Simulation summary

Zr(CH3)Cp2Cl adsorbed on Al-terminated D023-ZrAl3(110); RPBE//rev-vdW-DF2 (remark: the same calculation in rev-vdW-DF2 missed its lab check); ΔE_form (ref. Zr(s), CH4(g), HCl(g), H2(g)): 10.45 eV
Al(hfac)(CH3) adsorbed on Al/Cu-terminated η2-CuAl(001) (axes b < c < a), hfac: hexafluoroacetylacetonate; optB88-vdW//rev-vdW-DF2 (remark: the same calculation in rev-vdW-DF2 missed its lab check); energy of formation from Al(s), CH4(g), H2O(g), HF(g) and H2(g): 5.10 eV
CH on Ir(211) with 5.5 preadsorbed O atoms per nm², A = 1.09 nm²; r²SCAN+rVV10//rev-vdW-DF2 (remark: the same calculation in rev-vdW-DF2 missed its lab check on clean surfaces); formation energy relative to CH4(g) and H2(g): 0.68 eV; change in adsorption energy relative to the clean surface (positive = weaker binding): 0.23 eV
near-interface V_P at the HfO2/InP(001) interface, In-terminated, 2.0 Å into the InP from interface 2, the lower cation-terminated (001) face of InP against HfO2, at a site bonded to 4 In, Fermi level at the VBM of InP, against black P; hybrid DFT (HSE06) (remark: one site in one model; includes a wider rearrangement of the stack; not converged with the cell's size; not checked against measurements); ΔE_f, charge state -4: 9.52 eV
SiI2N(C(CH3)(NCH(CH3)2))(CH(CH3)2) adsorbed on Ni/Si-terminated NiSi(010) (axes b < a < c); rev-vdW-DF2 (remark: this method missed its lab check; some starts fell apart, so it may be short-lived); ΔE_f (references: CH4(g), NH3(g), SiH4(g), HI(g), H2(g)): 2.44 eV
H adsorbed on the Rh(211) surface with 1.7 preadsorbed EtCp ligands per nm², A = 1.78 nm²; rev-vdW-DF2 (remark: this method missed its lab check on clean surfaces); formation energy w.r.t. H2 gas: -0.50 eV
CH3O* on tmm-precovered Ru(0001) (2.9 tmm/nm²), 1.02 nm² cell, tmm: trimethylenemethane; RPBE//rev-vdW-DF2 (remark: the same calculation in rev-vdW-DF2 missed its lab check on clean surfaces); energy of formation from CH4(g), H2O(g) and H2(g): 2.07 eV; change in adsorption energy relative to the clean surface (positive = weaker binding): 0.89 eV
Ta* on Si-terminated TaSi2(10-12) with SiCl* preadsorbed at a coverage of 2.6 nm⁻², A = 1.53 nm²; r²SCAN+rVV10//rev-vdW-DF2 (remark: the same calculation in rev-vdW-DF2 missed its lab check on clean surfaces); E_form relative to bulk Ta: 0.51 eV; change in adsorption energy relative to the clean surface (positive = weaker binding): -0.36 eV
C interstitial near the nitrided SiO2/4H-SiC interface on the polar (0001) and (000-1) faces, 5.6 Å into the amorphous SiO2 from interface 2, the C face, (000-1), of 4H-SiC against nitrided SiO2, bonded to 2 O + 1 Si at charge +2, bonded to 1 O + 2 Si at charge -2, Fermi level at the VBM of 4H-SiC, against graphite; HISS (remark: one site in one model; includes a wider rearrangement of the stack; not checked against measurements); ΔE_f, charge state 0: 4.44 eV
CH3N(C)CHCH(O)N(CH2)CH3 adsorbed on the Co(0001) surface; r²SCAN+rVV10//rev-vdW-DF2 (remark: the same calculation in rev-vdW-DF2 missed its lab check); E_form using CH4, NH3, H2O and H2 gases as references: 8.15 eV
F_i in a-InGaZnO4, site where it relaxes to a fluoride ion in the -1 charge state, F coordinated to two Zn (2.01, 2.10 Å) and one In (2.27 Å), Fermi level at the CBM, referenced to ½F2; DFT (r2SCAN) (remark: a learned potential made the glass; not checked against measurements; one site in one model; includes a lasting rearrangement of the glass); ΔE_f (charge -1): -3.06 eV
Ta((CH3)3CN) adsorbed on Al-terminated Al3Ta(110) precovered with 17.2 Al per nm², A = 1.4 nm²; r²SCAN+rVV10//rev-vdW-DF2 (remark: the same calculation in rev-vdW-DF2 missed its lab check on clean surfaces; the surface itself rearranges; the layer rearranges into a higher form than its reference, and a lower one may exist; an adsorbed state may be short-lived); ΔE_form (ref. Ta(s), CH4(g), NH3(g), H2(g)): 3.99 eV; change in adsorption energy relative to the clean surface (positive = weaker binding): 0.50 eV
adsorbed CCHCHCHC on θ-CuAl2(101) with mixed Al/Cu termination; RPBE//rev-vdW-DF2 (remark: the same calculation in rev-vdW-DF2 missed its lab check); formation energy relative to CH4(g) and H2(g): 8.70 eV
V_Ga near the Si3N4/Al0.25Ga0.75N interface on the polar faces of Al0.25Ga0.75N, 3.2 Å into the Al0.25Ga0.75N from interface 1, the metal face, (0001), of Al0.25Ga0.75N against Si3N4, at a site bonded to 4 N, Fermi level at the VBM of Al0.25Ga0.75N, against α-Ga; HISS (remark: one site in one model; the defect moves or rebonds away from this site; includes a wider rearrangement of the stack; a hybrid's energy for a metal is a doubtful reference; not checked against measurements); ΔE_f, charge state +2: 5.38 eV
interstitial O near the interface of SiO2 on the polar faces of GaN, 3.0 Å into the GaN from interface 1, the Ga face, (0001), of GaN against SiO2, bonded to 4 Ga at charge +2, bonded to 3 Ga + 1 N at charge 0, Fermi level at the VBM of GaN, against O2 molecules; DFT (r2SCAN) (remark: one site in one model; not checked against measurements); ΔE_f, charge state 0: 1.37 eV
CH3C(O)CHC(CH2)O adsorbed on the Al/Ru termination of RuAl(110); RPBE//rev-vdW-DF2 (remark: the same calculation in rev-vdW-DF2 missed its lab check); energy of formation from CH4(g), H2O(g) and H2(g): 6.44 eV
interstitial F in amorphous In-Zn oxide (In:Zn = 5:1), at a site where it rests at charge -1 as a fluoride ion, with F bonded to In at 2.16 Å, In at 2.24 Å, In at 2.27 Å, Fermi level at the conduction band minimum, against ½F2; DD-PBE0 (remark: a learned potential made the glass; not checked against measurements; one site in one model; includes a lasting rearrangement of the glass); ΔE_f (charge -1): -3.02 eV
CH3CHCCHCCHCH adsorbed on Co/Si-terminated CoSi2(110); optB88-vdW//rev-vdW-DF2 (remark: the same calculation in rev-vdW-DF2 missed its lab check); formation energy relative to CH4(g) and H2(g): 5.93 eV
interstitial H near the interface of Si2N2O on Si(001), 2.7 Å into the Si from interface 1, bonded to 1 N at charge +1, bonded to 1 Si at charge -1, Fermi level at the VBM of Si, against H2 molecules; DFT (r2SCAN) (remark: one site in one model; not checked against measurements); ΔE_f, charge state 0: 1.35 eV; ΔE_f, charge state -1: 1.83 eV
SiHCl2 adsorbed on Ni-terminated δ-Ni2Si(100) (axes b < a < c) precovered with 22.9 Ni per nm², A = 1.05 nm²; optB88-vdW//rev-vdW-DF2 (remark: the same calculation in rev-vdW-DF2 missed its lab check on clean surfaces); energy of formation from HCl(g), SiH4(g) and H2(g): -4.00 eV; change in adsorption energy relative to the clean surface (positive = weaker binding): -0.76 eV
SiH3 adsorbed on Si-terminated MnP-type RhSi(011) (axes b < a < c) precovered with 15.2 Si per nm², A = 1.58 nm²; RPBE//rev-vdW-DF2 (remark: the same calculation in rev-vdW-DF2 missed its lab check on clean surfaces); formation energy relative to SiH4(g) and H2(g): -0.47 eV
NH2NH adsorbed on the Pt(111) surface; RPBE//rev-vdW-DF2 (remark: the same calculation in rev-vdW-DF2 missed its lab check); formation energy relative to NH3(g) and H2(g): 1.92 eV
CHCHCHCHCCC on Mo(110) with 10.7 preadsorbed O atoms per nm², A = 1.12 nm²; optB88-vdW//rev-vdW-DF2 (remark: the same calculation in rev-vdW-DF2 missed its lab check on clean surfaces; the layer rearranges into a higher form than its reference, and a lower one may exist; the layer has a lower arrangement that the search missed); formation energy relative to CH4(g) and H2(g): 8.92 eV; change in adsorption energy relative to the clean surface (positive = weaker binding): 3.07 eV
interstitial H near the interface of ZrO2/SiO2 on Si(001), 0.7 Å into the amorphous SiO2 from interface 2, the first interface of SiO2 with ZrO2, bonded to 1 O at charge +1, bonded to 1 Si at charge -1, Fermi level at the VBM of Si, against H2 molecules; HISS (remark: one site in one model; includes a wider rearrangement of the stack; its depth differs with its charge; not checked against measurements); ΔE_f, charge state -1: 0.53 eV
interstitial Cl in amorphous Ga-Zn oxide (Ga:Zn = 2:1), mean over sites, Fermi level at the conduction band minimum, against ½Cl2; hybrid DFT (HSE06) (remark: a learned potential made the glass; not checked against measurements); ΔE_f (charge -1): -1.31 eV
Co(CO) on the Al/Co-terminated (110) surface of CoAl at an initial CO coverage of 6.6 nm⁻², A = 0.91 nm²; RPBE//rev-vdW-DF2 (remark: the same calculation in rev-vdW-DF2 missed its lab check on clean surfaces); ΔE_form (ref. Co(s), CH4(g), H2O(g), H2(g)): 2.78 eV; change in adsorption energy relative to the clean surface (positive = weaker binding): 0.66 eV
one F atom replacing one O atom in amorphous Ga-Zn oxide (Ga:Zn atomic ratio 1:1), avg. of 3 sites, 1 Ga + 2 Zn around the defect anion, E_F = E_CBM, vs. ½F2 and ½O2; hybrid DFT (HSE06) (remark: a learned potential made the glass; not checked against measurements; some of its traps are shallow in r2SCAN, and may ionise in a larger cell); ΔE_f (charge -1): 0.11 eV
near-interface interstitial O atom in the Al2O3-on-Al0.25Ga0.75N(0001) stack, 0.9 Å into the amorphous Al2O3 from interface 1, the Ga face, (0001), of Al0.25Ga0.75N against Al2O3, bonded to 3 Al at charge +1, bonded to 3 Al at charge -2, Fermi level at the VBM of Al0.25Ga0.75N, against O2 molecules; DFT (r2SCAN) (remark: one site in one model; the defect moves or rebonds away from this site; not checked against measurements); ΔE_f, charge state 0: 0.65 eV
Sn on Ga's site near the interface of amorphous HfO2 on amorphous InGa3Zn2O8, 0.4 Å into the amorphous InGa3Zn2O8 from interface 2, at a site bonded to 4 O, Fermi level at the VBM of amorphous InGa3Zn2O8, against grey Sn and α-Ga; DFT (r2SCAN) (remark: one site in one model; not checked against measurements); ΔE_f, charge state +1: 0.07 eV
Si_In point defect close to the interface of amorphous HfO2 on amorphous In3GaZn2O8, 0.4 Å into the amorphous In3GaZn2O8 from interface 2, at a site bonded to 6 O, Fermi level at the VBM of amorphous In3GaZn2O8, against Si and tetragonal In; HISS (remark: one site in one model; includes a wider rearrangement of the stack; not converged with the cell's size; a hybrid's energy for a metal is a doubtful reference; not checked against measurements); ΔE_f, charge state +1: -6.01 eV
O interstitial in amorphous In-Ga-Zn-O (In:Ga:Zn = 3:2:1), at a site where it rests at charge 0 as a peroxide ion, with O bonded to In at 2.11 Å, In at 2.34 Å, In at 2.56 Å, and O bonded to In at 2.17 Å, In at 2.26 Å, In at 2.31 Å, Fermi level at the conduction band minimum, against ½O2; DFT (r2SCAN) (remark: a learned potential made the glass; not checked against measurements, and a related check on crystals missed; a single hole may be bound too weakly; one site in one model; includes a lasting rearrangement of the glass); ΔE_f (charge -1): 0.07 eV
O vacancy near the interface of SiO2 on polar Al0.25Ga0.75N surfaces, 1.4 Å into the amorphous SiO2 from interface 1, the metal face, (0001), of Al0.25Ga0.75N against SiO2, at a site bonded to 1 Ga + 2 Si, Fermi level at the VBM of Al0.25Ga0.75N, against O2 molecules; HISS (remark: one site in one model; includes a wider rearrangement of the stack; the carrier is trapped on other atoms nearby; not converged with the cell's size; not checked against measurements); ΔE_f, charge state +1: 1.82 eV